| compound | space group | experimental value | theory | result |
|---|---|---|---|---|
| Bi2(SO4)3 | C2/c | - | r2SCAN | orientation-averaged linear CTE (100 K) 10.4 ppm/K; orientation-averaged linear CTE (200 K) 12.8 ppm/K; orientation-averaged linear CTE (300 K) 13.8 ppm/K; orientation-averaged linear CTE (400 K) 14.3 ppm/K; orientation-averaged linear CTE (500 K) 14.6 ppm/K |
| Zr3O | R-3c | - | r2SCAN | orientation-averaged linear CTE (1000 K) 7.9 ppm/K; orientation-averaged linear CTE (1300 K) 8.0 ppm/K |
| PtIn2 | Fm-3m | - | r2SCAN | orientation-averaged linear CTE (1000 K) 12.1 ppm/K; orientation-averaged linear CTE (1300 K) 12.2 ppm/K |
| X1-La2SiO5 | - | - | r2SCAN | orientation-averaged linear CTE (1000 K) 7.0 ppm/K; orientation-averaged linear CTE (1300 K) 7.1 ppm/K |
| BaSi4O9 | P321 | - | r2SCAN | orientation-averaged linear CTE (1000 K) 6.6 ppm/K; orientation-averaged linear CTE (1300 K) 6.8 ppm/K |
| Mo3B2 | P4/mbm | - | r2SCAN | orientation-averaged linear CTE (1000 K) 7.5 ppm/K; orientation-averaged linear CTE (1300 K) 7.6 ppm/K |
| TaAs | I41md | - | r2SCAN | orientation-averaged linear CTE (100 K) 3.6 ppm/K; orientation-averaged linear CTE (200 K) 5.5 ppm/K; orientation-averaged linear CTE (300 K) 6.0 ppm/K; orientation-averaged linear CTE (400 K) 6.2 ppm/K; orientation-averaged linear CTE (500 K) 6.4 ppm/K; orientation-averaged linear CTE (700 K) 6.5 ppm/K |
| cubic SrF2 | Fm-3m | linear thermal expansion coefficient = 17.9 10⁻⁶/K (fluorite, 293 K) | r2SCAN | orientation-averaged linear CTE (100 K) 9.4 ppm/K; orientation-averaged linear CTE (200 K) 15.8 ppm/K; orientation-averaged linear CTE (300 K) 17.7 ppm/K; orientation-averaged linear CTE (400 K) 18.5 ppm/K; orientation-averaged linear CTE (500 K) 18.9 ppm/K; orientation-averaged linear CTE (700 K) 19.2 ppm/K |